At the GGA-PBEsol level, intergranular diffusion of S along the Σ5 (210)[001] symmetrical tilt boundary in fcc Ir (remark: the same calculation in r2SCAN missed its lab check) shows a solute segregation energy from the preferred site in bulk iridium (negative for binding) of -1.89 eV.